1. monoclinic HfO2 in P21/c, interstitial O, charge -1, spin 1/2, about C1 symmetry, nucleus: Hf with 8 O at 2.05 to 2.32 Å, 2.18 Å from the atom with the most spin: r2SCAN on HSE06 geometries (remark: this charge is never the stable one; the isotropic part lacks core polarization) isotropic hyperfine coupling constant of ¹⁷⁷Hf -19.3 MHz, dipolar ¹⁷⁷Hf hyperfine coupling constant T (A∥ = a_iso + 2T) -0.62 MHz